DFT results

[RPBE//rev-vdW-DF2] atomic H adsorbed on Al/Ni-terminated NiAl(110) precovered with 11.0 H per nm², periodic surface cell of 1.64 square nanometres (remark: the same calculation in rev-vdW-DF2 missed its lab check on clean surfaces): formation energy E_f with respect to gaseous H2 = 0.10 eV
[rev-vdW-DF2] CH2 adsorbed on Si-terminated NbSi2(10-12) precovered with 7.8 CH3 per nm², 1.53 nm² cell (remark: this method missed its lab check on clean surfaces; the surface itself rearranges; an adsorbed state may be short-lived; may include a further rebuilding of the surface): formation energy with CH4(g) and H2(g) as reference states = 1.17 eV, ΔE_ads relative to the clean surface (positive = weaker adsorption) = 0.73 eV
[DFT-r2SCAN] interstitially incorporated N2 molecule in amorphous indium-gallium oxide (In:Ga molar ratio of 2:1), at a void-edge site hosting molecular N2 at q = 0, one N coordinated to In at 2.45 Å, the other not metal-coordinated, E_F = E_C, N2 gas reference (remark: a learned potential made the glass; not checked against measurements; without dispersion; one site in one model): E_f (q = 0) = 0.76 eV
[DD-PBE0] amorphous indium gallium oxide (1:5 In:Ga) with one O replaced by N, O site originally coordinated by two Ga (1.86, 1.89 Å) and one In (2.08 Å), Fermi level at the CBM, referenced to ½N2 and ½O2 (remark: a learned potential made the glass; not checked against measurements, and a related check on crystals missed; one site in one model; includes a lasting rearrangement of the glass): E_f (q = +1) = 7.43 eV
[RPBE//rev-vdW-DF2] AlH(CH3)/IrAl(110) adsorption system (Al/Ir-terminated, 2.9 PF3/nm² preadsorbed), periodic surface cell of 1.02 square nanometres (remark: the same calculation in rev-vdW-DF2 missed its lab check on clean surfaces; a bond is so stretched that an adsorbate may be little more than its pieces): formation energy referenced to solid aluminum and CH4 gas = -1.01 eV, ΔE_ads relative to the clean surface (positive = weaker adsorption) = 0.42 eV
[RPBE//rev-vdW-DF2] AlH(CH3) adsorbed on Al-terminated Al3Ta(110) precovered with 8.6 CH3O per nm², 1.4 nm² cell (remark: the same calculation in rev-vdW-DF2 missed its lab check on clean surfaces; the surface itself rearranges; the layer rearranges into a lower form than its reference; an adsorbed state may be short-lived; the layer has a lower arrangement that the search missed): formation energy referenced to solid aluminum and CH4 gas = 1.55 eV, ΔE_ads relative to the clean surface (positive = weaker adsorption) = 1.17 eV
[RPBE//rev-vdW-DF2] CH2 adsorbed on the Ir(111) surface precovered with 7.8 × 10^14 Cl atoms/cm², periodic surface cell of 1.03 square nanometres (remark: the same calculation in rev-vdW-DF2 missed its lab check on clean surfaces; the layer rearranges into a higher form than its reference, and a lower one may exist; the search may have missed a lower arrangement of the layer): formation energy with CH4(g) and H2(g) as reference states = 2.04 eV
[rev-vdW-DF2] Hf(HBr)(NH2)Br3 adsorbed on Hf/N-terminated HfN(100) (remark: this method missed its lab check): energy of formation from Hf(s), HBr(g), NH3(g) and H2(g) = -9.61 eV
[rev-vdW-DF2] SiHCl2 on the PF3-modified Mo3Si(110) slab (silicon termination, initial PF3 surface density 3.7 per nm²), periodic surface cell of 1.35 square nanometres (remark: this method missed its lab check on clean surfaces): formation energy relative to HCl(g), SiH4(g) and H2(g) = -2.41 eV, ΔE_ads relative to the clean surface (positive = weaker adsorption) = 0.44 eV
[DFT-r2SCAN] near-interface V_Si at Al2O3/4H-SiC(0001), 4.0 Å into the 4H-SiC from interface 2, the C face, (000-1), of 4H-SiC against Al2O3, at a site bonded to 4 C, Fermi level at the VBM of 4H-SiC, against Si (remark: one site in one model; the defect moves or rebonds away from this site; includes a wider rearrangement of the stack; involves a charge that breaks a bond of the interface's own; not checked against measurements): E_f (q = 0) = 6.47 eV
[r²SCAN+rVV10//rev-vdW-DF2] HCO on Rh(111) in the presence of preadsorbed EtCp (1.9 ligands/nm²), periodic surface cell of 1.57 square nanometres (remark: the same calculation in rev-vdW-DF2 missed its lab check on clean surfaces; the slab's lower magnetic state isn't used): formation energy relative to CH4(g), H2O(g) and H2(g) = 1.21 eV
[r²SCAN+rVV10//rev-vdW-DF2] CH2C(CH2)NCHC adsorbed on Si-terminated NiSi2(111) precovered with 15.6 Si per nm², 1.15 nm² cell (remark: the same calculation in rev-vdW-DF2 missed its lab check on clean surfaces; the surface itself rearranges): formation energy relative to CH4(g), NH3(g) and H2(g) = 7.44 eV, ΔE_ads relative to the clean surface (positive = weaker adsorption) = 0.67 eV
[DFT-r2SCAN] substitutional zinc (Zn_Hf) near the interface in an amorphous HfO2-on-InGa3Zn2O8 stack, both layers amorphous, 0.9 Å into amorphous HfO2 from interface 2, site bonded to 6 O, E_F at the VBM of amorphous InGa3Zn2O8, vs hcp Zn and hcp Hf (remark: one site in one model; includes a wider rearrangement of the stack; not converged with the cell's size; not checked against measurements): E_f (q = +2) = 9.15 eV, E_f (q = +1) = 9.24 eV
[DFT-r2SCAN] self-trapped holes (a peroxide at charge +2) in amorphous In-Zn oxide (In:Zn = 5:1), on atoms within a few Å of an O site at the top of the valence band, originally bonded to Zn at 1.94 Å, In at 2.08 Å, In at 2.11 Å, Zn at 2.18 Å, Fermi level at the conduction band minimum, against the perfect film (remark: a learned potential made the glass; not checked against measurements, and a related check on crystals missed; one site in one model): E_f (q = +2) = 0.68 eV
[HISS] V_O in a-In-Al-Zn-O (In:Al:Zn = 3:1:2), averaged over sites, E_F = CBM, ½O2 reference (remark: a learned potential made the glass; not checked against measurements; some of its traps are shallow in r2SCAN, and may ionise in a larger cell): E_f (q = 0) = 4.01 eV
[DFT-HSE06] H_i near the Si3N4/Al0.25Ga0.75N interface, both polar faces of Al0.25Ga0.75N, 2.0 Å into the amorphous Si3N4 from interface 2, the N face, (000-1), of Al0.25Ga0.75N against Si3N4, bonded to 1 N at charge +1, bonded to 1 N at charge -1, Fermi level at the VBM of Al0.25Ga0.75N, against H2 molecules (remark: one site in one model; the defect moves or rebonds away from this site; the H stays a proton, with its electrons on the stack's own atoms; not checked against measurements): E_f (q = 0) = 0.03 eV
[DFT-HSE06] Hf substituting for Si near the interface of orthorhombic-phase Hf0.5Zr0.5O2(100) on amorphous SiO2, 1.2 Å into the amorphous SiO2 from interface 2, at a site bonded to 4 O, Fermi level at the VBM of orthorhombic Hf0.5Zr0.5O2, against hcp Hf and Si (remark: one site in one model; its rebonding leaves an atom further out short of a bond; a hybrid's energy for a metal is a doubtful reference; not checked against measurements): E_f (q = +2) = -4.01 eV, E_f (q = +1) = -2.57 eV
[rev-vdW-DF2] CH2CH2OH on Mo(110) with 1.8 preadsorbed CH2CHCHCH2 per nm², periodic surface cell of 1.12 square nanometres (remark: this method missed its lab check on clean surfaces; the layer has a lower arrangement that the search missed): formation energy relative to CH4(g), H2O(g) and H2(g) = 1.10 eV, ΔE_ads relative to the clean surface (positive = weaker adsorption) = 0.21 eV
[DFT-r2SCAN] interstitial H near the interface of SiO2 on relaxed Si0.25Ge0.75(001), 1.0 Å into the amorphous SiO2 from interface 2, bonded to 1 Ge + 1 Si at charge +1, bonded to 1 Si at charge -1, Fermi level at the VBM of Si0.25Ge0.75, against H2 molecules (remark: one site in one model; its depth differs with its charge; not checked against measurements): E_f (q = -1) = 1.61 eV
[optB88-vdW//rev-vdW-DF2] Al(iPr-amd)(C2H5) adsorbed on Al/Cu-terminated η2-CuAl(001) (axes b < c < a), iPr-amd: N,N'-diisopropylacetamidinate (remark: the same calculation in rev-vdW-DF2 missed its lab check): energy of formation from Al(s), CH4(g), NH3(g) and H2(g) = 4.63 eV
[DFT-HSE06] Al on Hf's site near the interface of monoclinic HfO2(001) on amorphous SiO2, 0.6 Å into the monoclinic HfO2 from interface 2, at a site bonded to 7 O, Fermi level at the VBM of monoclinic HfO2, against fcc Al and hcp Hf (remark: one site in one model; a hybrid's energy for a metal is a doubtful reference; not checked against measurements): E_f (q = +1) = 3.70 eV, E_f (q = 0) = 4.72 eV, E_f (q = -1) = 5.79 eV
[optB88-vdW//rev-vdW-DF2] ScBr adsorbed on the (010) surface of ScSi with mixed Sc/Si termination (lattice parameters c < a < b) (remark: the same calculation in rev-vdW-DF2 missed its lab check): ΔE_f (vs. Sc(s), HBr(g), H2(g)) = -1.92 eV
[DFT-r2SCAN] Cl_O defect in a-In-Ga-Zn-O with a cation ratio of In:Ga:Zn = 5:1:6, O site with d(O–Ga) = 1.87 Å and d(O–Zn) = 2.02, 2.10, 2.14 Å in the defect-free cell, ε_F at CBM, μ = ½E(Cl2) and ½E(O2) (remark: a learned potential made the glass; not checked against measurements; one site in one model; may include the glass's own relaxation; includes a lasting rearrangement of the glass): E_f (q = +1) = 0.22 eV
[r²SCAN+rVV10//rev-vdW-DF2] CH2 adsorbed on Si-terminated CoSi2(111) precovered with 5.4 CH3 per nm², 1.12 nm² cell (remark: the same calculation in rev-vdW-DF2 missed its lab check on clean surfaces; the surface itself rearranges): formation energy with CH4(g) and H2(g) as reference states = 1.00 eV, ΔE_ads relative to the clean surface (positive = weaker adsorption) = 0.24 eV